Computed values

crystal, symmetry, method, result
CrVP4O14, "P1, #1", r2SCAN+U, principal EFG component Vzz at the Cr site 0.67 ×10²¹ V/m²; EFG asymmetry (Cr) 0.45; absolute value of eQV_zz/h at the chromium nucleus 2.43 MHz; position of the highest-frequency peak in the chromium NQR spectrum 1.26 MHz; principal EFG component Vzz at the V site -3.19 ×10²¹ V/m²; EFG asymmetry (V) 0.51
In3Cr2Sc4C3, "C2/c, #15", r2SCAN, principal EFG component Vzz at the Cr site 3.51 ×10²¹ V/m²; EFG asymmetry (Cr) 0.60; absolute value of eQV_zz/h at the chromium nucleus 12.7 MHz; position of the highest-frequency peak in the chromium NQR spectrum 6.75 MHz